{"compound": "Ba6ZrS8", "space_group": "Fm-3m", "system": "(311) surface", "method": "r2SCAN meta-GGA", "surface formation energy [J m-2]": 0.61}